{"formula": "Ga5MoSc2", "sg": "I4mm", "xc": "HSE03", "D(E) averaged from about 0.2 eV below to about 0.2 eV above E_F [states/eV per atom]": 0.373}